DFT results

tetragonal Sr5Se4Te in I4/m; PET-OMat-S+D3(BJ) (machine-learned potential); bulk modulus B0 41 GPa
monoclinic In4PAs3 in Pm; DFT (r2SCAN); mean bond length between the In site and its 4 nearest neighbours 2.624 Å
tetragonal Cu4Si in I4/m; hybrid DFT (HSE06); N(E) within ~0.2 eV of EF 0.177 states/eV per atom; Hill-averaged shear modulus GH 45.99 GPa; VRH Young's modulus 124.2 GPa; elastic tensor component C11 191.3 GPa; elastic tensor component C12 116.4 GPa; elastic tensor component C13 115.4 GPa
rhombohedral CsBiTe2 in R3m; PET-OMat-S+D3(BJ) (machine-learned potential); min. optical phonon freq. at Γ (imag. as negative) 45.48 cm-1; directionally averaged lattice thermal conductivity κL at room temperature 1.178 W/m-K; in-plane (⊥ c) lattice thermal conductivity at room temperature 1.255 W/m-K; c-axis phonon thermal conductivity κph at room temperature 1.023 W/m-K; average lattice thermal conductivity of the isotopically pure crystal at room temperature 1.182 W/m-K